When Cr on Si's site in diamond cubic Si (Fd-3m) (charge -1, spin 3/2, about C3v symmetry, nucleus: Si with 3 Si at 2.32 to 2.36 Å and 1 Cr at 2.43 Å, 2.43 Å from the atom with the most spin, mean of 3 alike) is calculated with HSE (remark: the isotropic part lacks core polarization), the principal ²⁹Si hyperfine value (smallest in size) is 62.7 MHz, the principal ²⁹Si hyperfine value (middle in size) is 62.8 MHz and the principal ²⁹Si hyperfine value (largest in size) is 79.4 MHz.
When H at an interstitial site complexed with a Si vacancy in 4H-SiC (#186) (4H polytype, charge -2, spin 1/2, on the quasi-cubic site of Si, about C1 symmetry, nucleus: Si with 4 C at 1.83 to 1.90 Å, 1.83 Å from the atom with the most spin, the lower in isotropic coupling's size of 2 such) is calculated with HSE (remark: the isotropic part lacks core polarization), the principal ²⁹Si hyperfine value (smallest in size) is 30.8 MHz, the principal ²⁹Si hyperfine value (middle in size) is 31.4 MHz and the principal ²⁹Si hyperfine value (largest in size) is 33.7 MHz.